DFT results

hexagonal La2O3, substitutional Bi on the La site (Bi_La) by r2SCAN with HSE06 band edges (remark: spin-orbit coupling matters here, and is left out; r2SCAN misplaces the host's 4f levels; the host's gap may be too narrow) => (2-/4-) CTL above the VBM 4.17 eV, (2-/4-) CTL below the CBM 1.11 eV
isolated Sr atom dissolved in sp²-bonded a-BN, mean of per-cell minimum-energy sites by HSE06 on r2SCAN geometries (remark: not checked against measurements; the glass is a bond-switching model; a charge between them is left out, as it didn't stay on the guest) => (2+/0) CTL above the VBM 2.03 eV